DFT results

| compound | space group | system | functional | remark | result |
|---|---|---|---|---|---|
| a-InGaZnO<sub>4</sub> obtained at a quenching rate of 270 K ps⁻¹ | - | O vacancy with one H 3.0 Å away (charge 0; as H on metal; the missing O was bonded to 1 In, 1 Ga and 1 Zn; the metals nearest to the vacant site are Zn at 1.7 Å, In at 2.1 Å, Ga at 2.5 Å, Zn at 3.2 Å and Zn at 3.5 Å) | HSE06 hybrid DFT | not checked against measurements; a learned potential made the glass | energy relative to the average of the two neighboring charge states (positive if this form is never stable) 0.95 eV |
| TaN | P-62m | interstitial Mg | PBEsol on r²SCAN geometries | not checked against measurements; may not be converged with the cell's size | Mg defect formation energy (reference: elemental bulk Mg) 9.59 eV |
| reaction Ru(EtCp)(dmpd)* → Ru(CH3C(CH)CHC(CH2)CH3)(EtCp)* + H* on Ru(10-15) precovered with 1.2 dmpd per nm² | - | 1.69 nm² cell, dmpd: 2,4-dimethylpentadienyl | r²SCAN+rVV10//rev-vdW-DF2 | the same calculation in rev-vdW-DF2 missed its lab check on clean surfaces' barriers | forward barrier E<sub>a</sub>,fwd, referenced to the adsorbed reactant 0.24 eV; TS energy vs. gas-phase reactant -2.45 eV; transition-state energy relative to that on the clean surface, both referenced to the gas phase 1.90 eV |
| non-crystalline In-Ga oxide of metal composition In:Ga = 3:1 | - | 54 In atoms, defect-free, melt-quenched sample 7 | r2SCAN meta-GGA | not checked against measurements; a learned potential made the glass | site-to-site standard deviation of the initial-state indium 1s core-level shift 0.24 eV; minimum minus mean In 1s binding energy in the initial-state approximation -0.58 eV; maximum initial-state In 1s binding-energy shift relative to the mean over these atoms 0.40 eV |
| bare C54-TiSi2(001) | - | Br atom (in Br2Si; bonded to Si, and to Ti of the surface; one of 2 alike) of reacted SiBr4 (split into Br2Si (on Si and Ti) and 2 × Br (on Ti)), coverage 0.64 per nm² | RPBE ΔSCF on r²SCAN+rVV10 geometries | not checked against measurements; the thin slab distorts; the surface is metastable, as it has a lower form; other products may be lower | Br 3d5/2 binding energy shift relative to Br bonded to Si in gas-phase SiBr<sub>4</sub> (work function of the adsorbate-free surface added) -3.26 eV |
| ordered Hf<sub>0.5</sub>Zr<sub>0.5</sub>O<sub>2</sub> | Pc, no. 7 | pair made of fluorine replacing oxygen and fluorine replacing oxygen, polar orthorhombic phase, Hf and Zr in alternate (001) planes, charge +1, spin 1/2, on the O site with 1 Hf and 2 Zr at a mean 2.11 Å and the O site with 2 Hf and 1 Zr at a mean 2.11 Å, about C1 symmetry, nucleus: F with 2 Hf at 2.14 to 2.28 Å and 1 Zr at 2.33 Å, part of the defect, 2.33 Å from the atom with the most spin | r²SCAN on HSE06 geometries | this charge is never the stable one; in a test radical the isotropic part was over 25% off the all-electron value | ¹⁹F isotropic hyperfine interaction A<sub>iso</sub> 16.6 MHz; axial component b of the fluorine-19 hyperfine interaction (A∥ = a<sub>iso</sub> + 2b) 3.53 MHz |
| H at an interstitial site in amorphous In-Hf-Zn oxide (In:Hf:Zn = 3:1:2 at. ratio) | - | - | HISS | a learned potential made the glass; leaves out levels buried in the valence band | scatter (standard deviation) over sites of the occupied Kohn-Sham level of H, q = -1 0.23 eV |
| pristine Pd(111) | - | surface Pd atom (bonded to 9 Pd, and to O of the adsorbate; 0.1 Å above the adsorbate-free surface's top heavy atom) beside intact adsorbed MoO2Cl2, adsorbate coverage of 0.95 per nm² | r²SCAN on r²SCAN+rVV10 geometries | at best metastable, as a reacted form is lower | Pd Bader charge (ground state) 0.08 e; q<sub>Bader</sub>(Pd) with the core hole (hole charge included) 0.25 e |
| the reaction CH2CHCO* + O* → CHCHCO* + OH* on Ni(111) | - | - | optB88-vdW//rev-vdW-DF2 | the same calculation in rev-vdW-DF2 missed its lab check | activation barrier from reactants adsorbed at infinite separation 1.23 eV |
| P(CH<sub>3</sub>)<sub>3</sub> adsorbed on the θ-phase CuAl<sub>2</sub> (101) surface, Al/Cu-terminated | - | cell cross-section 1.41 nm^2 | rev-vdW-DF2 | not checked against measurements; the surface itself rearranges; at best metastable in rev-vdW-DF2; a forced packing, past saturation | average binding energy per adsorbate at 4.3 per nm², with negative meaning bound -0.31 eV |
| amorphous In-Ga-Zn-O (In:Ga:Zn = 2:1:2) | - | O atom (bonded to 3 In and 1 Zn; 3.79 Å from the defect) at interstitial H (charge +1; as a hydroxyl; nearest metals Zn at 2.4 Å, Zn at 2.4 Å, In at 2.5 Å, In at 2.6 Å and Ga at 2.7 Å) | r2SCAN meta-GGA | not checked against measurements; a learned potential made the glass; without the cell's charged background, about 0.2 eV higher per unit of positive charge; with the core hole its sign may differ | initial-state O 1s core-level shift (CLS) from the mean O binding energy in the defect-free film 0.04 eV; defect-induced initial-state shift in the O 1s binding energy of the same atom 0.14 eV |
| monocation [Cu(C<sub>3</sub>H<sub>4</sub>N<sub>2</sub>)<sub>2</sub>(OH)(H<sub>2</sub>O)<sub>2</sub>]⁺ in water solution | - | square pyramidal, doublet, ligand bound by 2 ring N, protonated at ring N ×2; ligand, in any protonation state: imidazole | B3LYP-D4/C-PCM with 12 explicit outer waters | - | mean length of the bonds between Cu and the ligand's endocyclic N 1.999 Å; mean bond length ⟨Cu–OH⟩ 1.959 Å; average Cu–O distance to the coordinated water molecules 2.247 Å; number of solute–outer water hydrogen bonds with the solute as donor 6; number of HOH···solute hydrogen bonds from the outer waters 4 |
| non-crystalline In-Zn oxide of metal composition In:Zn = 2:1 | - | O atom (bonded to 2 In and 2 Zn; 2.93 Å from the defect) at an O vacancy holding two H (charge +2; as one H on metal and a hydroxyl; the missing O was bonded to 4 In; nearest metals In at 2.1 Å, In at 2.3 Å, In at 2.3 Å, In at 2.7 Å and Zn at 3.7 Å) | HSE06 on r²SCAN geometries | such values missed their lab check; a learned potential made the glass | ¹⁷O quadrupolar coupling constant C_Q 4.33 MHz |
| bare GaN(10-10) | - | reaction N2H4(g) → NH2* + NH2* (dissociative adsorption; NH2 goes to the Ga atom and NH2 to the N atom) at two bonded surface atoms (bare Ga and bare N), periodic surface cell, 1.32 nm² | r²SCAN+rVV10 | its electronic state is in doubt | Bader charge on the reacting Ga atom in the transition state 1.81 e |
| reaction of NbBr<sub>5</sub> with Si<sub>2</sub>Cl<sub>6</sub> to form Nb(SiCl<sub>3</sub>)Br<sub>4</sub> and SiBrCl<sub>3</sub> in the gas phase | - | - | PW6B95-D3(BJ)//ωB97X-D3(BJ) | not checked against measurements; an atom bridges the metal and another atom in the product | enthalpy change of the reaction at 298 K 5.7 kJ/mol |
| reaction Al(iPr-amd)* → Al* + iPr-amd* on Al-terminated NiAl(100) | - | iPr-amd: N,N'-diisopropylacetamidinate | optB88-vdW//rev-vdW-DF2 | the same calculation in rev-vdW-DF2 missed its lab check | forward barrier E<sub>a</sub>,fwd, referenced to the adsorbed reactant 0.66 eV |
| SiO<sub>2</sub>(101) (α-cristobalite, 4.9 single silanols/nm²) | - | band of the O-H stretch of hydrogen-bonded OH bonded to Si (the higher in wavenumber of 2 such; one mode per cell) at the reacting site before the step In-O-H* + HfCl4 → In-O-HfCl3* + HCl (earlier: InMe3 binds at O-H and loses Me as CH4, then H2O replaces the grafted group's Me with OH, releasing CH4 (twice)), supercell cross-section 1.6 nm² | DFT (PBEsol) | not checked against measurements; rough, from few k-points | in-plane infrared intensity I<sub>x</sub> + I<sub>y</sub> per cell 720 km/mol |
| non-crystalline Ga-Zn oxide of metal composition Ga:Zn = 5:1 | - | Ga atom (bonded to 4 O; 2.66 Å from the defect) at interstitial H (charge -1; as H on metal; nearest metals Ga at 1.7 Å, Ga at 1.9 Å, Ga at 2.7 Å, Ga at 3.3 Å and Ga at 3.4 Å) | HSE06 on r²SCAN geometries | such values missed their lab check; a learned potential made the glass; usually not the lowest form at this charge | C_Q(⁷¹Ga) 17.9 MHz |
| (110)-oriented molybdenum with 3.6 × 10¹⁴ chlorine atoms/cm² added to its bare surface | - | recoil ejection of MoCl from the surface, recoil of 9.604 eV along the outward normal given to the entire MoCl group with the ligands it shares with neighbours, 10 Mo–Mo and 2 Cl–Mo surface bonds, Mo 1.92 Å beneath the top atom, cell area 0.84 nm², 0 K, one trajectory | r²SCAN molecular dynamics | - | kinetic energy of the MoCl centre-of-mass motion normal to the surface after 146.63 fs 1.27 eV; kinetic energy of the MoCl centre-of-mass motion normal to the surface after 186.82 fs 0.83 eV; kinetic energy of the MoCl centre-of-mass motion normal to the surface after 235.14 fs 0.61 eV |
| Ge(110) surface with Cl termination | - | neutral N atom on Ge's site, periodic surface cell, 1.36 nm² | HSE06-D3(BJ)//r²SCAN+rVV10 | r2SCAN+rVV10 missed its lab check; includes a rearrangement of the surface; includes the strain of a crowded layer; its electronic state is in doubt; other bonds change too; the dopant has lost some of that site's bonds | segregation energy from the sixth atomic layer to the top atomic layer, negative if favourable -0.71 eV |
| bare monoclinic HfO2(001) | - | C atom (in C10H30N5Ta; bonded to 3 H and N; one of 10 alike) of reacted Ta(NMe2)5 (split into C8H24N4Ta (on Hf and O) and C2H6N (on Hf)), coverage 0.95 per nm² | PBEsol ΔSCF on r²SCAN+rVV10 geometries | its lab check passed, but had no case like this; the surface is metastable, as it has a lower form; includes a rearrangement of the slab; other products may be lower | BE(C 1s) relative to E<sub>vac</sub> of the surface prior to adsorption (single-line experimental calibration) 290.55 eV |
| the reaction HfCp2Cl2(g) + 0.7674 Si2H6(g) → HfSi(s) + 1.581 CpH(g) + 0.5349 SiCl2(g) + 1.047 C2H4(g) + 0.9302 HCl(g) | - | - | optB88-vdW//rev-vdW-DF2 | this method missed its lab check, putting depositions too far uphill | ΔE<sub>el</sub> for the reaction 3.50 eV; thermodynamic driving force as ΔG of reaction at 200 °C, each gas at 1 bar 1.89 eV; thermodynamic driving force as ΔG of reaction at 300 °C, each gas at 1 bar 1.54 eV; thermodynamic driving force as ΔG of reaction at 400 °C, each gas at 1 bar 1.20 eV |
| bixbyite In2O3 | Ia-3 | vacancy of In next to a vacancy of O, on the In site with 6 O neighbours at a mean 2.19 Å, net spin 1 μB at charge +2 and 0 μB at charge +1 | r2SCAN meta-GGA | one charge is never the lowest (negative U); a lower electronic state was found; such barriers missed their lab check, and real ones can be far lower | ΔE<sub>b</sub> for electron capture, q = +2 (classical, from potential energy curves along the configuration coordinate) 0.03 eV; Marcus electron-capture barrier, q = +2 0.01 eV |
| baddeleyite (ZrO<sub>2</sub>) | - | gold replacing zirconium, charge +2, spin 1/2, about C1 symmetry, nucleus: Zr with 7 O at 2.03 to 2.28 Å, 2.17 Å from the atom with the most spin | PBEsol on HSE06 geometries | - | e²qQ/h (⁹¹Zr) -23.2 MHz; spin density integrated over the atom's Voronoi cell -0.010 electrons |